Calculated properties

formula, space group, case, method, remark, ΔE_f [eV per atom], expt.
Cs2MgCdBr6, "P-6m2, No. 187", 2:2 superlattice, PET-MAD-S 1.6+D3(BJ) (machine-learned potential), -, -1.89, -
Zr2Ta2C2PN, "P4/mmm, No. 123", 3:3 superlattice, MACE-MPA-0 (machine-learned potential), -, -0.80, -
ordered In0.5Ga0.5Sb, "P3m1, No. 156", 1:1 superlattice, WC, doubtful: it includes the strain energy of another functional's geometry, -0.08, -
CoNiSSe, "P3m1, No. 156", 3:3 superlattice, MACE-MPA-0 (machine-learned potential), -, -0.22, -
HfSnS2Se2, "P3m1, No. 156", -, LDA, doubtful: it includes the strain energy of another functional's geometry, -1.07, -
YAuSn, "P6_3mc, No. 186", -, PBE, -, -0.84, -
CoPdNi2Ge2Si2, "Pmm2, No. 25", 1:1 superlattice, rSCAN, doubtful: it includes the strain energy of another functional's geometry, -0.24, -
Y2TlInO2Se2, "Pmm2, No. 25", 2:2 superlattice, PBE, -, -1.64, -
W6ReMo, "P2/m, No. 10", 2:2 superlattice, PBEsol, -, 0.03, -
Fe2Co4MnNi, P4/mmm, 1 + 1 superlattice, MACE-MPA-0 (machine-learned potential), -, 0.03, -
TaVC2, "P-6m2, No. 187", -, AM05, doubtful: it includes the strain energy of another functional's geometry, -0.14, -
ordered In0.5Ga0.5Se, -, 2D sheet, PET-OMat-S (machine-learned potential), doubtful: it includes the strain energy of another functional's geometry, -0.53, -
AlB2N3, "P3m1, No. 156", -, MACE-MPA-0 (machine-learned potential), -, -0.96, -
WMoSe2S2, P-6m2, 4 + 4 superlattice, PBE+D3(BJ), -, -0.79, -
Ni3Sn2Bi2, "Cm, No. 8", -, PET-OMat-S (machine-learned potential), -, -0.08, -
Nb2CN, "Pmm2, No. 25", -, PBE, -, -0.70, -
WAlB, Cmcm, -, PBE, -, -0.30, -
ZrN, "P6_3/mmc, No. 194", -, MACE-MPA-0 (machine-learned potential), -, -1.69, ZrN (Fm-3m): formation enthalpy = -1.891 eV/atom (298 K)
Ba2CuO2Br, "R-3m, No. 166", -, LDA, -, -2.28, -
FeCoPtNi, "Pmmm, No. 47", -, BLYP, -, -0.15, -
WGeSi, "I4mm, No. 107", -, r2SCAN+rVV10, doubtful: it includes the strain energy of another functional's geometry, -0.10, -
HfTiSi2C4, "P3m1, No. 156", 2:2 superlattice, MACE-MPA-0+D3(BJ) (machine-learned potential), -, 0.01, -
TaVNb2As2P2, "Pmm2, No. 25", 1:1 superlattice, r²SCAN, doubtful: it includes the strain energy of another functional's geometry, -0.84, -
In2AlGaSb4, "Pm, No. 6", 1:1 superlattice, SCAN, doubtful: it includes the strain energy of another functional's geometry, -0.16, -